Within r²SCAN+rVV10//rev-vdW-DF2, splitting of chemisorbed MoOCl into adsorbed MoCl and an oxygen adatom on Si-terminated Mo₃Si(110) (remark: the same calculation in rev-vdW-DF2 missed its lab check; no saddle was found on the path) is found to have an energy of the highest point on the proposed path relative to the adsorbed reactant of 0.95 eV.